Calculated properties

* gas-phase abstraction Nb((CH3)3CN)(N(CH3)2)3 + OH → Nb((CH3)3CN)(CH3NCH2)(N(CH3)2)2 + H2O: ωB97X-D3(BJ) reaction entropy at 298 K and 1 bar 30.7 J/(mol K), zero-point contribution to the reaction enthalpy -4.9 kJ/mol
* protonolysis reaction WCl6(g) + PH3(g) → W(PH2)Cl5(g) + HCl(g): ωB97X-D3(BJ) reaction entropy at 298 K and 1 bar 15.0 J/(mol K), zero-point contribution to the reaction enthalpy 0.3 kJ/mol
* gas-phase formation of MoO2ClF and BCl2F from MoO2F2 and BCl3 via ligand exchange: ωB97X-D3(BJ) reaction entropy at 298 K and 1 bar 15.1 J/(mol K), zero-point contribution to the reaction enthalpy 1.6 kJ/mol
* gas-phase OA reaction Ir(hfac)(CO)2 + CH3CH2I ⟶ Ir(C2H5)(hfac)I(CO)2, hfac: hexafluoroacetylacetonate: ωB97X-D3(BJ) (remark: the path may end in a higher isomer of the product) reaction entropy at 298 K and 1 bar -190.4 J/(mol K), zero-point contribution to the reaction enthalpy 4.2 kJ/mol
* gas-phase formation of W(CH3)5Cl and Al(CH3)Cl2 from W(CH3)6 and AlCl3 via ligand exchange: ωB97X-D3(BJ) reaction entropy at 298 K and 1 bar 20.4 J/(mol K), zero-point contribution to the reaction enthalpy 1.0 kJ/mol
* the gas-phase oxidative addition Ir(acac)(cod) + SiH2Cl2 → Ir(SiH2Cl)(acac)(cod)Cl, acac: acetylacetonate, cod: 1,5-cyclooctadiene: ωB97X-D3(BJ) reaction entropy at 298 K and 1 bar -191.3 J/(mol K), zero-point contribution to the reaction enthalpy 8.9 kJ/mol
* gas-phase reaction Hf(CH3O)3Cp + HOSiH2OSiH2OH → Hf(OSiH2OSiH2OH)(CH3O)3 + CpH, second reactant: a molecular model of a pair of neighbouring silanols; surface modeled: silica: ωB97X-D3(BJ) (remark: the new group bends back onto the metal, which a surface may not allow) reaction entropy at 298 K and 1 bar -28.2 J/(mol K)
* gas-phase oxidative addition Ir(EtCp)(CO) + CH3CH2I → Ir(C2H5)(EtCp)I(CO): ωB97X-D3(BJ) reaction entropy at 298 K and 1 bar -206.6 J/(mol K), zero-point contribution to the reaction enthalpy 7.6 kJ/mol
* the gas-phase protolysis TaH2F3 + H2 → TaH3F2 + HF: ωB97X-D3(BJ) reaction entropy at 298 K and 1 bar 24.1 J/(mol K), zero-point contribution to the reaction enthalpy 9.2 kJ/mol
* the gas-phase protolysis Rh(acac)(cod) + CH3CH(CH3)OH → Rh(CH3CH(CH3)O)(cod) + Hacac, Hacac: acetylacetone (enol), acac: acetylacetonate, cod: 1,5-cyclooctadiene: ωB97X-D3(BJ) reaction entropy at 298 K and 1 bar 11.7 J/(mol K), zero-point contribution to the reaction enthalpy -6.2 kJ/mol
* gas-phase ligand transfer BHCl2 + BH3 → BH2Cl + BH2Cl: ωB97X-D3(BJ) reaction entropy at 298 K and 1 bar 12.4 J/(mol K), zero-point contribution to the reaction enthalpy 3.0 kJ/mol
* gas-phase protolysis Mo(CH2CHCH2)Cp(CO)2 + HBr → MoCpBr(CO)2 + CH3CHCH2: ωB97X-D3(BJ) reaction entropy at 298 K and 1 bar 56.3 J/(mol K), zero-point contribution to the reaction enthalpy 5.4 kJ/mol
* BCl3 + SiHCl → BCl2SiHCl2 (insertion, gas phase): ωB97X-D3(BJ) reaction entropy at 298 K and 1 bar -145.2 J/(mol K), zero-point contribution to the reaction enthalpy 10.7 kJ/mol
* gas-phase formation of RuH3Cl and SiH3Cl from RuH2Cl2 and SiH4 via ligand exchange: ωB97X-D3(BJ) (remark: a species has a lower, rearranged form; a species is a high-lying singlet, not what would really form) reaction entropy at 298 K and 1 bar 8.7 J/(mol K), zero-point contribution to the reaction enthalpy 3.4 kJ/mol
* gas-phase protolysis WHCp2(OH) + H2O → WCp2(OH)2 + H2: ωB97X-D3(BJ) reaction entropy at 298 K and 1 bar -39.0 J/(mol K), zero-point contribution to the reaction enthalpy -11.8 kJ/mol
* SiH(CH3)3 + SiF2 → CH3Si(CH3)2SiHF2 (insertion, gas phase): ωB97X-D3(BJ) reaction entropy at 298 K and 1 bar -154.6 J/(mol K), zero-point contribution to the reaction enthalpy 7.4 kJ/mol